compound, space group, case, functional, result
Mg2RuSn, P63/mmc, -, "r2SCAN, from the Fermi surface", average plasma frequency 4.47 eV
wakefieldite (yttrium orthovanadate), -, -, HSE06, lattice thermal conductivity along the most conductive direction at 300 K from the Boltzmann transport equation with HSE06 11.37 W/(m·K)
DyTiFe5Co6, Imm2, (100) surface, r2SCAN, γ_surf 2.26 J/m2
AlGaSb2, "R3m, no. 160", -, r2SCAN+rVV10, mass density 4.90 g/cm3; energy above the convex hull of competing phases 3 meV atom⁻¹; cohesive energy (E_coh) 3.31 eV per atom
La2GeP, "Cmcm, no. 63", -, r2SCAN, formation energy per atom -1.38 eV per atom
ZrNb4, C2/m, -, r2SCAN, bulk modulus K 148 GPa
CuAsS2, "Pnma, no. 62", -, "r2SCAN with the gap of HSE06, with independent particles", largest principal refractive index in the long-wavelength limit 3.55; oscillator energy in the single-oscillator model of refractive index dispersion 3.5 eV
Cd3Te2S, Cmc21, -, r2SCAN+rVV10, volume per atom 31.1 Å³ per atom